First-principles data

[PET-OMat-S (machine-learned potential)] cubic LaYNiCu (No. 216): formation energy per atom = -0.23 eV atom⁻¹
[HSE06] (1 1 0)-oriented tetragonal Mn2GaGe surface (No. 107), 5.7-Å-thick slab: density of states N(E) averaged over approximately EF ± 0.2 eV = 0.286 states/eV per atom, spin polarization around the Fermi energy = 20.25 %, maximum site-projected spin moment = 4.189 μB
[r²SCAN+rVV10] Bi3Se4 (R-3m, no. 166), aluminum replacing bismuth (site 2 of 2), 1/12 substitution (remark: doubtful: it includes the strain energy of another functional's geometry): substitution energy = -0.41 eV
[LDA] FeNi5 (Cmmm): magnetic moment = 0.96 μB per atom